{"compound": "freestanding (001)-oriented film of TiO2 in the α-PbO2 structure (Pbcn, 6 cation layers thick)", "system": "2 HF adsorbed per side per 50 Å², (2×1) surface unit cell, indices of the 4.5 × 5.5 × 4.9 Å bulk cell", "method": "one-shot HSE06 on r2SCAN+rVV10 orbitals and geometries", "remark": "not checked against measurements; these methods wrongly put other TiO2 phases below rutile", "excess energy over bulk rutile (space group P42/mnm) and isolated HF at 0 K [meV per cation]": 10.7, "bulk energy of the corresponding polymorph with respect to rutile (P42/mnm) [meV per cation]": -8.7}